CsScTe3Zn (space group Cmcm, #63) by r2SCAN+rVV10 => Te 5s electron count per atom (filled states) 1.8, barycentre of the filled part of the Te 5s band referenced to the valence band edge Ev -10.89 eV, Te 5p electron count per atom (filled states) 4.9, barycentre of the filled part of the Te 5p band referenced to the valence band edge Ev -2.21 eV
CaS2Y (space group R-3m, #166) by r2SCAN => dNN(Y–S) 2.78 Å, dNN(Ca–S) 2.81 Å
LaNiPtSb2 (space group P4/nmm, #129) by r2SCAN => density of states at the Fermi energy including spin-orbit interaction 0.36 per eV per atom
B6BrK3O10 (space group R3m, #160) by r2SCAN shifted to the HSE06 gap => direct absorption onset at α = 1 μm⁻¹ 6.72 eV, calculated optical absorption onset relative to Eg 0.07 eV, direct absorption onset at α = 10 μm⁻¹ 7.61 eV, direct optical absorption coefficient α at λ = 589 nm 0.00 per μm, ideal PCE at 0.5 μm absorber thickness (direct transitions only) 0.0 %